First-principles data

Compound & Space group & observed & Functional & Result \\
\hline
Nb3Te & Pm-3n & - & r²SCAN & ρ 9.22 g/cc; E$_{compound}$ − E$_{competing}$ phases 29 meV atom⁻¹; cohesive energy (E$_{coh}$) 5.62 eV per atom; total DOS at the Fermi energy 0.51 per eV per atom \\
wurtzite GaN & P63mc & density = 6.15 g/cm³ (298 K), cohesive energy = 4.48 eV per atom (printed per chemical bond, four bonds per atom pair) & r2SCAN+rVV10 & ρ 6.15 g/cc; E$_{compound}$ − E$_{competing}$ phases -690 meV atom⁻¹; cohesive energy (E$_{coh}$) 4.63 eV per atom \\